First-principles data

Compound, Space group, Method, Average Ti Bader charge [e], Average Mn Bader charge [e], Average Si Bader charge [e]
TiMnSi, #62, r2SCAN meta-GGA, 1.33, 0.04, -1.36